Formula & Symmetry & Case & Theory & Result \\
\hline
Zn4TeSe3 & R3m & - & r2SCAN+rVV10 & formation enthalpy -0.73 eV/atom \\
Mg6Ge2Si & Immm & (110) surface & DFT (r2SCAN) & surface energy γ 0.66 J m⁻² \\
tetragonal AlGaSb2 & I-42d & - & HSEsol & formation enthalpy -0.24 eV/atom \\
triclinic In6HgTe4 & P-1 & - & r2SCAN+rVV10 & bulk modulus K 36 GPa \\